DFT results

PET-OMat-S (machine-learned potential) gives ReNi7 (space group #187) a ΔE_f of 0.0 eV atom⁻¹.

BLYP predicts that AuRh7 (space group #225) has an atomic volume of 15 A^3/atom.

PET-OMat-S (machine-learned potential) gives LuRu2GeC (space group #63) an atomic volume of 15 A^3/atom.

SevenNet-l3i5 (machine-learned potential) predicts that Zn2Sc3AlO8 (space group #166) has an atomic volume of 12 A^3/atom.